DFT results

crystal; symmetry; functional; result
Ti8Rh3Pd; P4/mmm; r²SCAN; "Vzz at the Pd nucleus -5.73 ×10²¹ V/m²; EFG asymmetry parameter η at the Pd site 0.00; absolute value of the nuclear quadrupole coupling constant of palladium 91.5 MHz; highest nuclear quadrupole resonance frequency of palladium 27.4 MHz"
Eu2TlIn3; P3m1; r²SCAN; "Vzz at the Tl nucleus 9.19 ×10²¹ V/m²; EFG asymmetry parameter η at the Tl site 0.00"
C9H17CoN6; P-1; r²SCAN+rVV10; "Vzz at the Co nucleus -6.90 ×10²¹ V/m²; EFG asymmetry parameter η at the Co site 0.99; absolute value of the nuclear quadrupole coupling constant of cobalt 70.1 MHz; highest nuclear quadrupole resonance frequency of cobalt 13.4 MHz"
ordered Rb0.5K0.5InPb; P4mm; r²SCAN; "Vzz at the Rb nucleus -0.35 ×10²¹ V/m²; EFG asymmetry parameter η at the Rb site 0.00; absolute value of the nuclear quadrupole coupling constant of rubidium 1.14 MHz; highest nuclear quadrupole resonance frequency of rubidium 0.568 MHz; Vzz at the K nucleus 0.40 ×10²¹ V/m²; EFG asymmetry parameter η at the K site 0.00"
NaCm3SiS7; P63; r²SCAN; "Vzz at the Na nucleus 0.47 ×10²¹ V/m²; EFG asymmetry parameter η at the Na site 0.00; absolute value of the nuclear quadrupole coupling constant of sodium 1.19 MHz; highest nuclear quadrupole resonance frequency of sodium 0.593 MHz; Vzz at the Si nucleus -0.98 ×10²¹ V/m²; EFG asymmetry parameter η at the Si site 0.00"
Na2Cu2PoO6; C2/m; r²SCAN+U; "Vzz at the Na nucleus -0.85 ×10²¹ V/m²; EFG asymmetry parameter η at the Na site 0.99; absolute value of the nuclear quadrupole coupling constant of sodium 2.15 MHz; highest nuclear quadrupole resonance frequency of sodium 1.24 MHz; Vzz at the Cu nucleus -13.7 ×10²¹ V/m²; EFG asymmetry parameter η at the Cu site 0.14"
SrRh6SiAs3; P-6m2; r²SCAN; "Vzz at the As nucleus 5.16 ×10²¹ V/m²; EFG asymmetry parameter η at the As site 0.67; absolute value of the nuclear quadrupole coupling constant of arsenic 38.8 MHz; highest nuclear quadrupole resonance frequency of arsenic 20.8 MHz"
K2Ag3F8; P4/mmm; r²SCAN; "Vzz at the K nucleus -0.09 ×10²¹ V/m²; EFG asymmetry parameter η at the K site 0.00; absolute value of the nuclear quadrupole coupling constant of potassium 0.138 MHz; highest nuclear quadrupole resonance frequency of potassium 0.069 MHz"
Mg2Pd2Zn3; C2/m; r²SCAN; "Vzz at the Mg nucleus 0.50 ×10²¹ V/m²; EFG asymmetry parameter η at the Mg site 0.27; absolute value of the nuclear quadrupole coupling constant of magnesium 2.39 MHz; highest nuclear quadrupole resonance frequency of magnesium 0.706 MHz; Vzz at the Pd nucleus -3.64 ×10²¹ V/m²; EFG asymmetry parameter η at the Pd site 0.11"
ScHfSb2; R-3m; r²SCAN; "Vzz at the Sc nucleus 0.46 ×10²¹ V/m²; EFG asymmetry parameter η at the Sc site 0.00; absolute value of the nuclear quadrupole coupling constant of scandium 2.46 MHz; highest nuclear quadrupole resonance frequency of scandium 0.527 MHz; Vzz at the Hf nucleus -3.45 ×10²¹ V/m²; EFG asymmetry parameter η at the Hf site 0.00"
Hf4AlGe; P4/mcc; r²SCAN; "Vzz at the Hf nucleus -8.26 ×10²¹ V/m²; EFG asymmetry parameter η at the Hf site 0.77; absolute value of the nuclear quadrupole coupling constant of hafnium 673 MHz; highest nuclear quadrupole resonance frequency of hafnium 135 MHz; Vzz at the Al nucleus 1.33 ×10²¹ V/m²; EFG asymmetry parameter η at the Al site 0.00"
Tl3Hg2ZnF9; P-3m1; r²SCAN; "Vzz at the Zn nucleus 0.087 ×10²¹ V/m²; EFG asymmetry parameter η at the Zn site 0.00; absolute value of the nuclear quadrupole coupling constant of zinc 0.255 MHz; highest nuclear quadrupole resonance frequency of zinc 0.077 MHz"
Mn5Co6Ga; Cmmm; r²SCAN; "Vzz at the Ga nucleus 0.27 ×10²¹ V/m²; EFG asymmetry parameter η at the Ga site 0.70; absolute value of the nuclear quadrupole coupling constant of gallium 1.11 MHz; highest nuclear quadrupole resonance frequency of gallium 0.596 MHz"
MgRh3C; Pm-3m; r²SCAN; "Vzz at the Mg nucleus 0.00 ×10²¹ V/m²; Vzz at the Rh nucleus 0.41 ×10²¹ V/m²; EFG asymmetry parameter η at the Rh site 0.00; Vzz at the C nucleus 0.00 ×10²¹ V/m²"
TaNi2Pt8; C2/m; r²SCAN; "Vzz at the Ta nucleus -4.32 ×10²¹ V/m²; EFG asymmetry parameter η at the Ta site 0.77; absolute value of the nuclear quadrupole coupling constant of tantalum 331 MHz; highest nuclear quadrupole resonance frequency of tantalum 66.5 MHz; Vzz at the Ni nucleus -4.25 ×10²¹ V/m²; EFG asymmetry parameter η at the Ni site 0.61"
Ba2CeTiO6; C2/m; r²SCAN; "Vzz at the Ti nucleus 0.048 ×10²¹ V/m²; EFG asymmetry parameter η at the Ti site 0.20; absolute value of the nuclear quadrupole coupling constant of titanium 0.288 MHz; highest nuclear quadrupole resonance frequency of titanium 0.061 MHz"
chlorapatite (Ca5(PO4)3Cl); P63/m; r²SCAN; "Vzz at the P nucleus -0.85 ×10²¹ V/m²; EFG asymmetry parameter η at the P site 0.89; Vzz at the Cl nucleus 1.35 ×10²¹ V/m²; EFG asymmetry parameter η at the Cl site 0.00; absolute value of the nuclear quadrupole coupling constant of chlorine 2.67 MHz; highest nuclear quadrupole resonance frequency of chlorine 1.33 MHz"
ScWB4; Immm; r²SCAN; "Vzz at the B nucleus -0.53 ×10²¹ V/m²; EFG asymmetry parameter η at the B site 0.92; absolute value of the nuclear quadrupole coupling constant of boron 0.520 MHz; highest nuclear quadrupole resonance frequency of boron 0.295 MHz"
SnTe2; R-3m; r²SCAN+rVV10; "Vzz at the Sn nucleus 1.49 ×10²¹ V/m²; EFG asymmetry parameter η at the Sn site 0.00"
C12H14N2OS; P-1; r²SCAN+rVV10; "Vzz at the O nucleus -14.7 ×10²¹ V/m²; EFG asymmetry parameter η at the O site 0.24; absolute value of the nuclear quadrupole coupling constant of oxygen 9.08 MHz; highest nuclear quadrupole resonance frequency of oxygen 2.69 MHz; Vzz at the S nucleus -21.9 ×10²¹ V/m²; EFG asymmetry parameter η at the S site 0.83"
Rb2Cu2MnTe4; C2/m; r²SCAN+rVV10; "Vzz at the Rb nucleus 3.53 ×10²¹ V/m²; EFG asymmetry parameter η at the Rb site 1; absolute value of the nuclear quadrupole coupling constant of rubidium 11.4 MHz; highest nuclear quadrupole resonance frequency of rubidium 6.58 MHz; Vzz at the Cu nucleus 1.58 ×10²¹ V/m²; EFG asymmetry parameter η at the Cu site 0.39"
TiMo5Ga2; P-4m2; r²SCAN; "Vzz at the Ti nucleus 0.92 ×10²¹ V/m²; EFG asymmetry parameter η at the Ti site 0.00; absolute value of the nuclear quadrupole coupling constant of titanium 5.47 MHz; highest nuclear quadrupole resonance frequency of titanium 1.17 MHz; Vzz at the Ga nucleus -0.67 ×10²¹ V/m²; EFG asymmetry parameter η at the Ga site 0.01"
BaTaO2N; P4/mmm; r²SCAN; "Vzz at the Ba nucleus 8.96 ×10²¹ V/m²; EFG asymmetry parameter η at the Ba site 0.00; absolute value of the nuclear quadrupole coupling constant of barium 51.1 MHz; highest nuclear quadrupole resonance frequency of barium 25.6 MHz; Vzz at the Ta nucleus -45.4 ×10²¹ V/m²; EFG asymmetry parameter η at the Ta site 0.00"
K4PbF6; R-3c; r²SCAN; "Vzz at the Pb nucleus -3.15 ×10²¹ V/m²; EFG asymmetry parameter η at the Pb site 0.00; Vzz at the F nucleus 1.76 ×10²¹ V/m²; EFG asymmetry parameter η at the F site 0.44"